Computed values

Zn₃LuCaNaO₆ (P2₁2₁2₁, No. 19) / r2SCAN / bulk modulus B0: 120 GPa
ZrMgCu₂O₄ (C2/m, No. 12) / HSE06 / calculated band-gap energy: 3.21 eV